Simulation summary

bare anatase TiO₂(101), etch step *TiCl + HCl(g) → *TiCl-Cl + H (on 1 O) (HCl splitting its H-Cl bond; once the site has reacted with 1 HCl), 1.16 nm² surface cell | r2SCAN+rVV10 (remark: the saddle covers only a later part of the step) | titanium-chlorine distance in the transition-state geometry, for the bond that forms: 2.74 Å | interatomic Cl-H distance in the activated complex (bond cleaved by the reaction): 1.43 Å | lower bound on the imaginary frequency of the first-order saddle point: 262 cm⁻¹